wurtzite GaAs (P6_3mc, hexagonal); PBE; theoretical VBM–CBM gap: 0.15 eV [experiment: GaAs (phase not stated): band gap 1.43 eV (low-temperature grown)]